Simulation summary

According to GGA-PBE, neutral antisite Be on the Si sublattice in cubic Be4NiSi (F-43m, no. 216) (24-atom supercell, elemental reference states) has a defect formation energy of -0.95 eV.
At the PW91 level, a neutral single vacancy (site 2 of 3) in open-framework silicon (Si24) (36-atom supercell, elemental reference states) (remark: doubtful: it includes the strain energy of another functional's geometry) shows a defect formation energy of 3.77 eV.
At the PET-OMat-S (machine-learned potential) level, neutral antisite Sn on the Ge sublattice (site 3 of 3) in monoclinic SnGe3Si2N8 (Pm, no. 6) (28-atom supercell, elemental reference states) shows a defect formation energy of 1.42 eV.
At the PET-OMat-S (machine-learned potential) level, neutral antisite Mo on the Te sublattice (site 3 of 4) in orthorhombic ordered W0.25Mo0.75Te2 (Pmm2, no. 25) (24-atom supercell, elemental reference states) (remark: doubtful: it includes the strain energy of another functional's geometry) shows a defect formation energy of 4.00 eV.
According to LDA, neutral antisite Bi on the In sublattice (next to 1 Bi and 3 P) in monoclinic In2Al2P3Bi (Pm, no. 6) (32-atom supercell, elemental reference states) (remark: doubtful: it includes the strain energy of another functional's geometry) has a defect formation energy of 1.61 eV.
According to GGA-PBE, a neutral Hf vacancy in HfNbCN (R3m) (28-atom cell, from the pure elements) has a defect formation energy of 3.82 eV.
According to SevenNet-l3i5 (machine-learned potential), a neutral O interstitial in Rh (Fm-3m) (27-atom cell, from the pure elements) has a defect formation energy of 0.83 eV.
According to LAK, a neutral W vacancy (next to 8 W) in tetragonal Nb2W3 (I4/mmm, no. 139) (W-rich limit, 25-atom supercell) (remark: doubtful: it includes the strain energy of another functional's geometry) has a defect formation energy of 4.46 eV.
At the r²SCAN level, a neutral Ge-on-Sn antisite in GeSnO4 (Cmmm) (24-atom cell, from the pure elements) (remark: doubtful) shows a defect formation energy of 0.25 eV.
According to PBE+D3(BJ), a neutral O interstitial in ZrCl3 (P63/mcm) (24-atom cell, Zr-rich) has a defect formation energy of -2.87 eV.
According to PBE+D3(BJ), a neutral S vacancy (site 1 of 3) in trigonal ordered SnS1.5Te0.5 (P3m1, no. 156) (24-atom supercell, elemental reference states) has a defect formation energy of 1.81 eV.
According to GGA-PBE, a neutral Ir vacancy in γ-brass Ir2Zn11 (Ir-rich limit, 26-atom supercell) (remark: doubtful: it includes the strain energy of another functional's geometry) has a defect formation energy of 2.03 eV.